Calculations on substitutional fluorine on the oxygen site (next to 2 Ta and 1 Y) in Ta$_2$ScYO$_8$ (#3) (F doping level: 12.5%) with WC yield a net spin moment of the cell of 0.929 μB and a largest spin moment on one atom of 0.279 μB.
With PBE, we obtain for the (11-20) surface of CuGaPCl (R3m) (7.7 Å film) an electron affinity of 3.62 eV.
Calculations on a neutral titanium antisite on the zirconium site in TiZrSi$_2$ (#26) (supercell size: 32 atoms) with PBEsol yield a mean outward shift of the defect site's first shell of neighbours of -0.051 Å and a largest shift of a host atom of 0.075 Å.
With RPBE, we obtain for the (10-10) surface of dhcp Pd (P63/mmc) (4.7 Å film) a work function of 5.04 eV. Experimentally, Pd (Fm-3m) has a work function of 5.12 eV (given as minus the chemical potential of the bulk metal).
Calculations on a (100) film of TiNbO4 (about 13 Å thick ({110} on the underlying tetragonal axes), with Se for the outermost O) with PBEsol yield a work function of 5.07 eV.
Calculations on a neutral native carbon interstitial in TiSiC$_2$ (#160) (28-atom cell, μ$_i$ = μ$_i$(pure element)) with PET-MAD-S 1.6 (machine-learned potential) yield a defect formation energy of 2.81 eV.
Calculations on a neutral native barium interstitial in benitoite (TiBaSi$_3$O$_9$) (28-atom cell, μ$_i$ = μ$_i$(pure element)) with PBEsol (remark: doubtful) yield a defect formation energy of 0.51 eV.
Calculations on the (100) surface of HfGeO4 (Cmmm) (9.7 Å film) with LDA yield a surface energy of 1.31 J/m².
Calculations on anti-NiAs-type NbN with LDA yield a density of states within about 0.2 eV of the Fermi level of 0.198 states/eV per atom and a mean Fermi velocity of 4.887 10⁵ m/s.
With PBEsol, we obtain for a (001)-cut slab of In (ca. 11 Å thick, outermost indium exchanged for tin) a density of states within about 0.2 eV of the Fermi level of 0.494 states/eV per atom.
Calculations on the (110) surface of MnNi4 (I4/mmm) (3.4 Å film) with PBEsol (remark: doubtful) yield a surface energy of 2.72 J/m².
With PBEsol, we obtain for the (010) face of rammelsbergite (NiAs$_2$) (#58) (8.6 Å thick layer) a density of states within about 0.2 eV of the Fermi level of 0.468 states/eV per atom.
Calculations on substitutional nitrogen on the oxygen site (site 2 of 2) in TiMg$_2$GeO$_6$ (#146) (substitution level 1/24) with PBE yield a lattice constant a of 5.063 Å, a lattice constant c of 14.00 Å, a mean distance from the doped site to its 4 nearest neighbours of 2.098 Å and a change in volume per atom of 0.806 %.
With LDA, we obtain for the (001) face of Co$_2$GeSi (#4) (9.0 Å thick layer) (remark: doubtful: it includes the strain energy of another functional's geometry) a surface energy of 2.39 J/m².
With PBE, we obtain for the (100) face of AlAgCo$_4$Ti$_2$ (#65) (6.0 Å thick layer) a computed band gap of 0.00 eV.
Calculations on Cu$_4$NbTi (#38) with PBEsol yield an energy of formation of 0.02 eV per atom.